{"formula": "Ca3Cu2Zn2P4", "sg": "P-3m1, trigonal", "case": "neutral interstitial H atom (H_i), 44-atom simulation cell", "xc": "DFT (r2SCAN)", "computed largest energy gap near the Fermi level [eV]": 0.257, "computed occupied-unoccupied gap [eV]": 0.000}
{"formula": "La3ZnIn2", "sg": "P4/mmm, tetragonal", "case": "(110) face, 5.3-Å-thick slab", "xc": "hybrid DFT (HSE06)", "remark": "doubtful", "near-Fermi-level density of states (DOS, window half-width ≈ 0.2 eV) [states/eV per atom]": 0.756}
{"formula": "CsCo2S2", "sg": "I4/mmm, tetragonal", "case": "(101) face, 10.7-Å-thick slab", "xc": "DFT (r2SCAN)", "near-Fermi-level density of states (DOS, window half-width ≈ 0.2 eV) [states/eV per atom]": 0.249, "degree of spin polarisation around E_F [%]": -66.49, "maximum local spin moment [μ_B]": 2.213}
{"formula": "BaPtPdIn2", "sg": "P4/nmm, tetragonal", "case": "neutral In monovacancy (V_In) (4-fold site), 30 atoms per supercell, pure elements as reference", "xc": "DFT (r2SCAN)", "E_f [eV]": 1.90}